DFT results

YCa2SrSe4 (P2/m, No. 10), neutral antisite Ca on the Y sublattice, 32-atom supercell
functional: rev-vdW-DF2
mean density of states in a window of roughly ±0.4 eV centred on EF: 0.232 states/eV per atom

Sn2ZrSSe5 (Cm, No. 8)
functional: r2SCAN+rVV10
calculated largest energy gap near the Fermi level: 0.426 eV
calculated electronic gap between occupied and empty levels: 0.426 eV

Ga2Pt2Rh(10-10) surface (P-3m1, No. 164), slab thickness = 10.7 Å
functional: HSE
calculated bandgap: 0.00 eV

Zn5S3Se2(100) surface (Imm2, No. 44), slab thickness = 7.7 Å
functional: HSE
electron affinity: 3.22 eV